Relaxed structures from a DFT study of Si on Hf's site near the interface of amorphous HfO2 on amorphous InGaZn4O7

They can include metastable forms and reference structures, such as a clean host or a free molecule. Learned potentials proposed many of the starting structures, and made any amorphous part.

A periodic cell (Ga11Hf39In11O157SiZn44, charge +2), relaxed in r2SCAN:
263
Lattice="11 0 0 0 11 0 0 0 26.5684" pbc="T T T"
O 4.436 8.559 0.127
O 10.956 7.122 0.595
In 1.454 2.589 0.723
O 2.933 6.442 0.652
O 9.71 9.51 0.922
O 6.748 8.947 0.996
Zn 0.12 10.836 1.027
Zn 7.324 7.092 1.151
O 1.88 9.979 1.206
O 6.156 5.528 1.326
Zn 5.907 1.759 1.41
O 1.272 4.496 1.405
Zn 2.855 8.361 1.41
O 5.171 10.952 1.516
In 7.978 10.492 1.653
Zn 3.295 0.072 2.047
O 10.828 1.611 1.962
Zn 4.409 6.015 1.986
Zn 10.122 7.933 2.21
O 7.768 1.448 2.302
O 2.601 1.877 2.35
O 5.383 3.216 2.55
Zn 5.49 9.152 2.579
O 8.861 4.134 2.666
Zn 6.898 4.341 2.713
Ga 9.273 2.367 2.758
O 8.388 7.254 2.793
O 4.178 7.803 2.862
Zn 1.44 5.183 3.158
Zn 0.959 1.84 3.632
O 3.428 5.405 3.588
O 0.087 6.508 3.635
O 7.004 9.972 3.62
In 3.693 3.199 3.694
O 10.208 9.191 3.926
O 3.939 10.589 3.93
In 9.001 5.727 4.118
Zn 5.724 0.257 4.395
O 1.674 3.525 4.364
O 9.923 1.876 4.489
O 2.143 8.385 4.54
O 7.045 4.862 4.616
Ga 3.548 7.037 4.608
Zn 8.18 8.791 4.607
Ga 0.365 7.962 4.749
Zn 10.113 10.956 4.767
O 1.248 0.326 5.033
O 4.967 2.074 5.024
Ga 2.713 10.058 5.136
Zn 6.348 3.332 5.488
O 8.179 7.193 5.678
O 4.997 7.388 5.7
Zn 0.987 4.715 5.833
O 9.983 4.976 5.848
Zn 9.52 3.066 6.086
Zn 6.467 6.138 6.084
O 8.824 10.334 6.107
O 2.344 6.129 6.164
O 5.949 10.854 6.387
O 0.022 7.911 6.543
Ga 1.147 1.39 6.581
O 7.73 2.406 6.723
Zn 4.638 1.328 6.787
O 0.441 3.044 6.848
O 5.325 4.529 6.844
Zn 5.303 8.98 6.77
O 3.256 9.512 6.858
Ga 7.642 0.484 6.953
In 9.389 6.597 7.327
O 2.8 1.138 7.355
Zn 3.659 5.317 7.356
Zn 10.236 9.567 7.402
Zn 1.959 7.732 7.463
O 10.937 0.42 7.591
O 7.553 5.569 8.011
In 6.522 3.699 8.435
O 6.286 8.385 8.399
O 5.158 2.065 8.529
Ga 2.593 10.505 8.456
Zn 0.585 3.92 8.633
O 2.56 4.181 8.729
O 10.641 5.606 8.697
O 1.276 9.193 8.65
O 7.597 0.292 8.77
O 3.432 7.01 8.767
O 9.352 8.403 8.77
Zn 3.219 2.393 9.204
Ga 0.104 0.996 9.343
Zn 4.577 8.455 9.498
In 6.654 6.546 9.643
O 4.059 10.315 9.647
Zn 5.624 0.556 9.653
O 10.561 2.679 9.72
O 1.907 0.855 9.751
In 7.704 9.41 9.863
O 5.274 4.949 10.011
In 3.199 5.558 10.254
In 10.944 8.958 10.295
O 10.012 10.92 10.307
Zn 8.169 1.368 10.448
O 7.279 3.154 10.434
Ga 10.205 5.931 10.418
O 8.369 6.165 10.886
O 5.997 8.14 10.925
O 6.79 0.04 11.13
O 3.893 2.178 11.071
O 0.489 7.074 11.087
Zn 5.457 3.348 11.318
O 8.986 8.943 11.549
In 3.023 0.153 11.61
Zn 8.367 4.288 11.612
O 1.54 9.684 11.637
Zn 10.737 2.682 11.669
O 10.361 4.589 11.716
O 2.222 4.686 11.887
O 3.772 6.918 12.016
Zn 2.131 7.981 12.077
Zn 9.663 10.721 12.233
O 9.039 1.658 12.258
Zn 2.517 2.802 12.533
Zn 8.352 7.435 12.543
O 0.948 1.667 12.714
Ga 5.13 8.091 12.655
O 4.502 9.907 12.774
Zn 0.564 5.659 12.875
Zn 6.271 10.87 12.967
O 5.234 4.09 13.164
Zn 3.661 5.293 13.152
O 6.598 7.083 13.392
O 3.604 1.328 13.56
O 8.285 4.161 13.585
Ga 8.243 2.312 13.824
O 1.489 7.241 13.751
O 6.498 1.714 13.851
O 9.662 6.725 13.867
Zn 6.594 5.168 13.959
O 10.2 10.139 13.969
Zn 10.831 8.3 14.216
O 2.883 3.788 14.333
O 7.032 9.612 14.29
Zn 0.295 1.117 14.412
O 4.475 7.921 14.625
Zn 3.873 10.679 14.634
Hf 4.81 2.47 14.719
O 0.332 4.589 14.795
O 9.361 1.496 15.066
O 2.208 9.913 15.11
Hf 9.376 5.305 15.316
Hf 8.649 10.321 15.341
Si 1.819 4.402 15.407
Hf 2.58 7.88 15.423
Hf 6.474 7.845 15.469
O 7.346 5.938 15.654
O 2.569 5.812 15.877
O 4.793 0.873 16.042
O 0.588 8.152 16.104
O 8.446 8.357 16.059
O 0.83 1.204 16.235
O 8.325 3.765 16.198
O 5.13 3.912 16.151
O 7.545 0.578 16.486
O 10.101 10.119 16.718
O 2.037 3.574 16.78
O 5.862 9.143 16.906
Hf 1.24 10.296 16.938
O 5.277 6.497 17.034
O 9.908 6.054 17.096
Hf 8.862 2.074 17.21
O 2.899 8.662 17.294
Hf 6.763 4.705 17.42
Hf 10.025 8.083 17.393
Hf 3.646 4.859 17.525
Hf 5.889 0.159 17.642
O 10.364 3.505 17.982
O 2.183 0.579 18.172
Hf 4.569 7.996 18.207
O 10.255 1.041 18.35
Hf 1.06 2.244 18.266
O 7.407 2.887 18.334
O 0.312 9.34 18.64
O 5.164 4.315 18.712
O 7.819 5.85 18.773
O 3.2 6.364 18.768
O 8.76 8.62 18.933
O 4.858 9.909 18.945
O 7.605 0.324 18.962
O 2.57 3.797 19.132
O 5.179 1.497 19.213
Hf 9.752 5.087 19.204
O 0.402 6.782 19.44
Hf 9.426 10.568 19.569
O 5.703 7.434 19.87
Hf 4.291 3.159 20.193
O 0.828 1.837 20.331
Hf 1.904 5.57 20.297
Hf 7.747 7.572 20.311
Hf 7.353 1.997 20.353
O 8.828 3.615 20.389
Hf 1.093 8.666 20.381
O 0.214 4.424 20.487
O 2.497 10.2 20.587
Hf 4.457 10.925 20.574
O 9.132 1.141 20.838
O 9.092 6.304 21.027
O 10.953 10.253 21.031
O 6.022 3.397 21.145
O 2.656 7.482 21.114
O 3.468 1.587 21.265
O 8.443 9.479 21.304
O 6.296 0.464 21.388
Hf 10.335 2.747 21.448
O 3.534 4.776 21.412
Hf 4.77 7.322 21.725
Hf 1.657 0.647 21.818
O 4.828 9.399 21.877
O 0.044 7.91 22.082
O 6.816 7.919 22.191
O 1.316 5.715 22.443
O 5.845 5.837 22.638
O 7.764 2.41 22.742
O 1.502 2.949 22.683
Hf 6.723 9.969 22.663
Hf 10.111 6.028 22.768
O 10.851 1.012 22.9
Hf 10.042 9.789 22.861
O 10.254 3.943 23.126
Hf 6.518 3.987 23.053
O 1.551 9.661 23.067
Hf 2.754 4.324 23.283
Hf 1.748 7.596 23.366
O 3.795 7.418 23.482
O 4.607 3.376 23.599
O 8.262 5.379 23.649
O 8.374 10.729 23.626
O 9.039 7.988 23.703
O 2.425 0.865 23.796
Hf 7.126 7.048 24.146
O 5.769 0.562 24.222
Hf 0.483 2.333 24.434
O 6.22 8.892 24.521
Hf 7.77 1.385 24.628
O 0.07 6.718 24.58
Hf 4.107 1.749 24.81
O 2.499 5.686 24.79
Zn 9.139 4.01 24.911
O 10.751 9.731 24.854
O 9.556 2.044 25.118
O 7.157 3.434 25.063
Hf 1.856 10.328 25.074
O 2.406 3.014 25.234
O 5.657 6.027 25.268
O 2.168 8.323 25.265
Hf 3.964 7.08 25.508
O 0.035 4.064 25.678
Hf 9.9 8.104 25.699
O 3.714 10.961 25.779
O 0.889 0.942 26.035
O 8.176 7.116 25.965
Hf 5.604 10.122 26.074
O 7.291 0.344 26.346
Zn 5.9 4.33 26.316
Hf 1.093 5.692 26.339
O 5.011 2.578 26.405

A periodic cell (Ga11Hf39In11O157SiZn44), relaxed in r2SCAN:
263
Lattice="11 0 0 0 11 0 0 0 26.5684" pbc="T T T"
O 4.384 8.601 0.129
O 10.951 7.106 0.55
O 2.949 6.46 0.656
In 1.486 2.499 0.845
O 6.762 8.95 0.923
O 9.713 9.48 0.881
Zn 7.34 7.091 1.121
Zn 0.145 10.777 1.055
O 6.173 5.531 1.321
Zn 5.898 1.779 1.446
O 1.868 9.953 1.424
O 1.297 4.461 1.461
Zn 2.864 8.35 1.458
O 5.175 10.963 1.525
In 7.984 10.484 1.606
O 10.857 1.562 2.018
Zn 4.421 5.987 1.975
Zn 3.325 0.036 2.141
Zn 10.145 7.902 2.183
O 7.793 1.421 2.317
O 2.631 1.835 2.471
Zn 5.54 9.115 2.529
O 5.382 3.233 2.578
O 8.891 4.099 2.683
Zn 6.917 4.343 2.708
Ga 9.295 2.336 2.785
O 8.413 7.228 2.784
O 4.233 7.777 2.872
Zn 1.463 5.148 3.213
O 3.445 5.396 3.61
O 0.105 6.476 3.633
O 7.046 9.93 3.589
Zn 0.982 1.81 3.708
In 3.734 3.188 3.755
O 10.255 9.15 3.902
O 3.99 10.545 3.989
In 9.025 5.694 4.127
Zn 5.784 0.213 4.385
O 1.711 3.502 4.426
O 9.956 1.84 4.519
Zn 8.215 8.713 4.541
O 7.078 4.843 4.635
Ga 3.617 7.019 4.605
O 2.185 8.324 4.565
Ga 0.395 7.923 4.747
Zn 10.147 10.906 4.752
O 5.035 2.03 5.033
O 1.266 0.258 5.062
Ga 2.746 10.004 5.161
Zn 6.384 3.316 5.496
O 8.246 7.16 5.682
O 5.047 7.345 5.714
Zn 1.034 4.675 5.905
O 10.033 4.928 5.855
Zn 9.562 3.031 6.115
Zn 6.511 6.099 6.109
O 8.873 10.296 6.095
O 2.385 6.066 6.261
O 6.011 10.804 6.376
O 0.062 7.861 6.541
Ga 1.179 1.327 6.611
O 7.771 2.369 6.735
Zn 4.698 1.272 6.781
Zn 5.372 8.943 6.761
Ga 7.697 0.444 6.939
O 0.482 2.985 6.897
O 5.332 4.457 6.89
O 3.318 9.439 6.863
O 2.856 1.073 7.317
In 9.441 6.536 7.332
Zn 10.264 9.511 7.383
Zn 3.698 5.271 7.482
Zn 2.001 7.645 7.502
O 10.983 0.346 7.617
O 7.597 5.494 7.996
In 6.553 3.622 8.447
O 6.346 8.317 8.377
Ga 2.665 10.431 8.43
O 5.208 1.978 8.534
Zn 0.625 3.829 8.699
O 10.63 5.486 8.724
O 1.348 9.117 8.658
O 7.668 0.238 8.751
O 9.403 8.336 8.752
O 2.588 4.127 8.88
O 3.484 6.904 8.869
Zn 3.293 2.33 9.212
Ga 0.17 0.898 9.377
Zn 4.639 8.375 9.483
In 6.729 6.451 9.634
O 4.139 10.242 9.606
Zn 5.694 0.491 9.681
O 1.987 0.773 9.699
O 10.574 2.565 9.752
In 7.758 9.333 9.819
O 5.338 4.875 10.049
In 10.994 8.873 10.293
O 10.054 10.813 10.309
Zn 8.267 1.329 10.402
O 7.325 3.08 10.441
In 3.286 5.482 10.433
Ga 10.279 5.82 10.469
O 8.431 6.06 10.909
O 6.073 8.01 10.891
O 0.575 6.987 11.013
O 3.996 2.109 11.066
O 6.92 10.959 11.111
Zn 5.517 3.318 11.389
O 8.992 8.813 11.534
In 3.063 0.07 11.567
Zn 8.422 4.194 11.636
O 1.583 9.586 11.648
Zn 10.82 2.547 11.721
O 10.432 4.466 11.764
Zn 2.142 7.855 12.04
O 2.288 4.625 12.095
O 3.797 6.83 12.145
Zn 9.513 10.608 12.207
O 9.101 1.588 12.273
O 1.19 1.423 12.413
Zn 2.651 2.712 12.486
Zn 8.326 7.324 12.554
Ga 5.174 8.022 12.59
O 4.617 9.807 12.558
Zn 6.316 10.799 12.935
Zn 0.611 5.438 13.048
O 5.112 4.023 13.213
O 3.703 1.041 13.515
O 6.549 7.052 13.455
O 8.208 4.092 13.581
Zn 3.512 5.22 13.59
O 1.422 7.184 13.709
O 6.486 1.64 13.774
Ga 8.237 2.242 13.811
O 9.655 6.609 13.871
O 10.26 10.055 13.888
Zn 0.885 0.337 13.998
Zn 6.5 5.084 14.02
Zn 10.781 8.189 14.234
O 7.164 9.616 14.296
O 2.758 3.291 14.467
Zn 4.043 10.363 14.585
Hf 4.772 2.293 14.688
O 4.521 8.342 14.718
O 0.212 4.189 14.775
O 2.079 9.996 14.96
O 9.185 1.447 15.148
Hf 9.381 5.205 15.328
Hf 2.572 7.832 15.315
Si 1.377 3.135 15.352
O 3.141 5.906 15.416
Hf 8.761 10.33 15.376
O 0.909 1.603 15.525
Hf 6.562 7.877 15.52
O 7.354 5.923 15.626
O 5.128 3.866 16.015
O 4.804 0.765 16.052
O 0.664 7.924 16.088
O 8.513 8.368 16.126
O 8.251 3.761 16.209
O 10.364 10.061 16.578
O 7.597 0.389 16.66
O 1.873 3.622 16.849
Hf 1.374 10.3 16.942
O 5.336 6.537 16.991
O 5.91 9.1 17.03
Hf 3.526 4.88 17.141
O 9.847 6.03 17.079
O 2.919 8.822 17.136
Hf 8.787 2.062 17.174
Hf 6.667 4.706 17.359
Hf 10.174 8.023 17.443
Hf 5.853 0.097 17.688
O 1.972 0.831 17.989
O 10.258 3.54 18.055
Hf 4.497 7.975 18.169
O 10.153 1.032 18.323
O 7.272 2.818 18.284
O 3.032 6.342 18.433
Hf 0.898 2.392 18.527
O 4.944 4.305 18.516
O 0.512 9.305 18.59
O 7.708 5.833 18.707
O 8.846 8.671 18.932
O 4.68 9.924 18.956
O 7.419 0.244 19.109
O 5.094 1.528 19.225
Hf 9.585 5.152 19.188
O 2.3 3.839 19.284
O 0.231 6.761 19.26
Hf 9.295 10.641 19.599
O 5.632 7.464 19.824
Hf 4.187 3.268 20.088
Hf 1.797 5.684 20.159
Hf 7.188 2.014 20.319
Hf 7.672 7.726 20.298
O 8.64 3.652 20.362
Hf 1.083 8.837 20.423
O 0.601 2.019 20.499
Hf 4.36 0.005 20.577
O 2.382 10.378 20.576
O 10.921 4.68 20.766
O 2.67 7.586 20.773
O 8.952 1.148 20.869
O 8.946 6.409 20.953
O 10.843 10.363 21.035
O 5.892 3.436 21.123
O 3.337 1.708 21.186
O 3.576 5.024 21.233
O 8.328 9.528 21.292
O 6.139 0.558 21.475
Hf 9.981 2.771 21.583
Hf 4.694 7.354 21.679
Hf 1.575 0.788 21.859
O 4.707 9.444 21.875
O 10.949 7.962 22.041
O 6.704 7.987 22.165
O 1.384 5.885 22.345
Hf 10.177 5.918 22.515
O 5.766 5.883 22.649
O 7.866 2.56 22.681
Hf 6.584 10.043 22.722
O 1.701 3.171 22.91
Hf 9.906 9.863 22.868
O 10.823 1.155 22.954
Hf 6.53 4.063 22.999
O 1.551 9.721 22.989
O 10.29 3.949 23.225
Hf 2.914 4.61 23.158
O 3.599 7.296 23.382
Hf 1.567 7.693 23.423
O 8.271 5.48 23.472
O 4.61 3.464 23.636
O 8.287 10.88 23.56
O 2.393 0.949 23.785
O 8.86 8.242 23.767
Hf 7.103 7.083 24.105
O 5.726 0.591 24.247
Hf 0.506 2.463 24.507
O 10.973 6.732 24.469
O 6.073 8.897 24.509
Hf 7.752 1.487 24.673
O 2.459 5.656 24.85
O 10.751 9.706 24.775
Hf 4.066 1.86 24.867
Zn 9.119 4.136 24.922
O 7.169 3.558 24.994
Hf 1.83 10.416 25.015
O 9.534 2.087 25.132
O 5.602 6.103 25.259
O 2.138 8.397 25.255
Hf 3.907 7.14 25.479
O 2.382 2.916 25.553
O 10.968 4.11 25.74
Hf 9.856 8.097 25.652
O 3.658 0.014 25.784
O 8.185 7.015 25.916
O 0.817 0.885 26.051
Hf 5.558 10.169 26.084
O 7.296 0.365 26.324
Zn 5.901 4.384 26.288
O 5.093 2.589 26.395
Hf 1.092 5.637 26.404

A periodic cell (Ga11Hf39In11O157SiZn44, charge -1, net moment 1 μB), relaxed in r2SCAN:
263
Lattice="11 0 0 0 11 0 0 0 26.5684" pbc="T T T"
O 4.39 8.592 0.12
O 10.948 7.095 0.545
O 2.951 6.448 0.66
In 1.478 2.494 0.855
O 6.76 8.944 0.931
O 9.714 9.468 0.875
Zn 7.34 7.084 1.124
Zn 0.135 10.774 1.065
O 6.172 5.525 1.311
O 1.886 9.955 1.332
Zn 5.892 1.774 1.462
O 1.287 4.457 1.465
Zn 2.878 8.345 1.469
O 5.176 10.958 1.515
In 7.988 10.472 1.619
O 10.848 1.554 2.016
Zn 4.425 5.971 1.987
Zn 3.323 0.031 2.133
Zn 10.143 7.889 2.188
O 7.786 1.418 2.305
O 2.625 1.823 2.474
O 5.36 3.244 2.557
Zn 5.541 9.107 2.55
O 8.883 4.097 2.674
Zn 6.908 4.336 2.71
Ga 9.285 2.334 2.79
O 8.409 7.22 2.775
O 4.23 7.767 2.868
Zn 1.456 5.147 3.22
O 3.439 5.387 3.607
O 0.099 6.483 3.621
O 7.046 9.93 3.593
Zn 0.973 1.808 3.715
In 3.729 3.183 3.768
O 10.254 9.152 3.893
O 3.991 10.532 3.975
In 9.019 5.691 4.127
Zn 5.782 0.216 4.391
O 1.699 3.502 4.42
O 9.95 1.839 4.517
O 2.182 8.326 4.541
O 7.07 4.842 4.628
Ga 3.602 7.001 4.622
Zn 8.217 8.727 4.568
Ga 0.394 7.926 4.743
Zn 10.149 10.904 4.758
O 5.04 2.027 5.029
O 1.265 0.253 5.059
Ga 2.747 9.999 5.159
Zn 6.392 3.315 5.51
O 8.249 7.158 5.678
O 5.055 7.346 5.695
Zn 1.038 4.676 5.904
O 10.037 4.93 5.852
Zn 9.565 3.032 6.121
Zn 6.511 6.097 6.113
O 8.873 10.279 6.094
O 2.401 6.072 6.239
O 6.008 10.802 6.377
O 0.074 7.86 6.541
Ga 1.183 1.327 6.609
O 7.777 2.362 6.735
Zn 4.703 1.281 6.786
Zn 5.373 8.937 6.752
Ga 7.7 0.438 6.935
O 0.487 2.986 6.897
O 5.335 4.455 6.893
O 3.311 9.423 6.861
O 2.859 1.059 7.311
In 9.446 6.535 7.333
Zn 10.278 9.508 7.39
Zn 3.695 5.263 7.484
Zn 2.007 7.651 7.502
O 10.977 0.352 7.613
O 7.608 5.491 7.989
In 6.567 3.613 8.449
O 6.348 8.315 8.369
Ga 2.667 10.431 8.43
O 5.202 1.976 8.546
O 7.667 0.234 8.75
Zn 0.623 3.83 8.699
O 10.644 5.495 8.731
O 1.345 9.124 8.665
O 9.415 8.336 8.759
O 2.586 4.125 8.881
O 3.471 6.904 8.865
Zn 3.296 2.333 9.222
Ga 0.168 0.902 9.373
Zn 4.639 8.37 9.463
In 6.729 6.442 9.627
O 4.136 10.239 9.616
Zn 5.704 0.475 9.667
O 1.986 0.777 9.701
O 10.567 2.568 9.755
In 7.762 9.326 9.814
O 5.332 4.877 10.063
In 10.997 8.875 10.304
O 10.056 10.818 10.312
Zn 8.267 1.336 10.396
In 3.281 5.482 10.435
O 7.323 3.082 10.462
Ga 10.28 5.822 10.473
O 8.432 6.066 10.919
O 6.074 8.014 10.882
O 0.568 6.99 11.046
O 3.982 2.117 11.087
O 6.926 10.96 11.115
Zn 5.511 3.323 11.393
O 8.992 8.816 11.544
In 3.065 0.075 11.566
Zn 8.42 4.2 11.645
Zn 10.818 2.549 11.72
O 1.583 9.592 11.669
O 10.429 4.47 11.776
Zn 2.15 7.859 12.049
O 2.282 4.637 12.116
O 3.799 6.831 12.168
Zn 9.497 10.615 12.201
O 9.099 1.594 12.282
O 1.189 1.431 12.426
Zn 2.643 2.724 12.494
Zn 8.329 7.322 12.556
Ga 5.184 8.023 12.562
O 4.615 9.8 12.579
Zn 6.311 10.807 12.93
Zn 0.611 5.454 13.045
O 5.112 4.024 13.234
O 3.705 1.037 13.534
O 6.541 7.061 13.463
O 8.215 4.106 13.602
Zn 3.516 5.23 13.598
O 1.422 7.201 13.727
O 6.488 1.642 13.791
Ga 8.236 2.253 13.811
O 9.653 6.619 13.892
O 10.253 10.068 13.885
Zn 0.886 0.338 13.998
Zn 6.503 5.092 14.023
Zn 10.781 8.206 14.226
O 7.145 9.623 14.304
O 2.754 3.29 14.483
Zn 4.042 10.361 14.593
Hf 4.77 2.294 14.695
O 0.207 4.192 14.8
O 4.508 8.353 14.772
O 2.075 10.003 14.982
O 9.181 1.464 15.156
Hf 9.385 5.215 15.345
Hf 2.563 7.839 15.337
Si 1.373 3.135 15.366
O 3.133 5.911 15.432
Hf 8.747 10.35 15.36
O 0.906 1.6 15.541
Hf 6.545 7.884 15.521
O 7.353 5.934 15.639
O 5.127 3.867 16.033
O 4.805 0.774 16.073
O 0.651 7.943 16.103
O 8.502 8.385 16.122
O 8.254 3.776 16.235
O 10.345 10.083 16.561
O 7.589 0.401 16.656
O 1.873 3.62 16.863
Hf 1.356 10.317 16.949
O 5.333 6.534 17.005
O 5.911 9.1 17.044
Hf 3.529 4.875 17.147
O 9.849 6.048 17.108
Hf 8.784 2.064 17.182
O 2.888 8.828 17.178
Hf 6.663 4.709 17.37
Hf 10.137 8.057 17.423
Hf 5.857 0.099 17.697
O 1.978 0.836 17.998
O 10.264 3.55 18.064
Hf 4.491 7.976 18.176
O 10.159 1.043 18.323
O 7.269 2.817 18.296
O 3.035 6.334 18.441
Hf 0.901 2.394 18.536
O 4.944 4.3 18.533
O 0.428 9.364 18.603
O 7.703 5.831 18.728
O 8.816 8.668 18.926
O 4.688 9.918 18.964
O 7.44 0.245 19.104
O 5.094 1.518 19.234
Hf 9.585 5.152 19.201
O 2.309 3.829 19.298
O 0.279 6.821 19.32
Hf 9.321 10.63 19.596
O 5.629 7.462 19.827
Hf 4.192 3.252 20.097
Hf 1.816 5.678 20.171
Hf 7.199 2.001 20.327
Hf 7.669 7.717 20.302
O 8.651 3.649 20.362
Hf 1.062 8.791 20.398
O 0.614 2.003 20.506
O 2.379 10.345 20.567
Hf 4.354 10.987 20.585
O 10.935 4.676 20.755
O 2.683 7.585 20.778
O 8.97 1.138 20.866
O 8.961 6.411 20.955
O 10.857 10.344 21.047
O 5.898 3.423 21.128
O 3.336 1.685 21.201
O 3.592 5.025 21.236
O 8.34 9.519 21.291
O 6.146 0.542 21.468
Hf 9.996 2.762 21.583
Hf 4.696 7.348 21.683
Hf 1.577 0.746 21.864
O 4.705 9.437 21.89
O 10.956 7.965 22.05
O 6.706 7.985 22.164
O 1.392 5.885 22.347
Hf 10.188 5.914 22.524
O 5.78 5.875 22.639
O 7.872 2.55 22.67
Hf 6.588 10.04 22.728
O 10.827 1.152 22.947
O 1.719 3.186 22.927
Hf 9.907 9.854 22.872
Hf 6.543 4.055 23.001
O 1.582 9.72 23.013
O 10.3 3.946 23.216
Hf 2.934 4.62 23.165
O 3.604 7.268 23.387
Hf 1.576 7.696 23.427
O 8.28 5.474 23.472
O 4.623 3.46 23.638
O 8.292 10.876 23.557
O 2.363 0.954 23.806
O 8.863 8.234 23.765
Hf 7.107 7.075 24.106
O 5.738 0.581 24.237
Hf 0.531 2.444 24.506
O 10.976 6.726 24.463
O 6.085 8.889 24.509
Hf 7.757 1.476 24.681
O 10.758 9.693 24.773
Hf 4.069 1.855 24.866
Zn 9.137 4.119 24.919
O 2.463 5.639 24.86
O 7.186 3.551 24.992
O 9.545 2.078 25.118
Hf 1.839 10.403 25.052
O 5.606 6.087 25.248
O 2.14 8.375 25.262
Hf 3.909 7.122 25.49
O 2.4 2.901 25.574
O 10.985 4.096 25.733
Hf 9.857 8.091 25.656
O 3.676 0.005 25.768
O 8.184 7.011 25.913
O 0.812 0.882 26.054
Hf 5.571 10.158 26.09
O 7.318 0.339 26.316
Zn 5.913 4.371 26.291
O 5.122 2.566 26.38
Hf 1.096 5.628 26.411
